First-principles data

When a (121) slab of orthorhombic ScRhV2O8 [#58] (on: cation) is calculated with r²SCAN+U, the adsorption energy of H2O on a metal or metalloid ion is -1.83 eV, the adsorption energy of NH3 on a metal or metalloid ion is -2.53 eV and the adsorption energy of H2O on a metal or metalloid ion less that of NH3 is 0.70 eV.
We ran DFT (r2SCAN) on rhombohedral YAuO2 [#166] and found that its formation energy is -2.4 eV per atom.